Computed values

| Crystal | Space group | System | Method | Mean interatomic distance between titanium and its 2 nearest neighbouring atoms [Å] |
|---|---|---|---|---|
| orthorhombic Hf₄ZrTiN₂ (hafnium zirconium titanium nitride) | Cmmm, no. 65 | periodic 2/2 multilayer | r2SCAN | 2.376 |
| Ti2CoSb | P21/m | - | r2SCAN | 2.461 |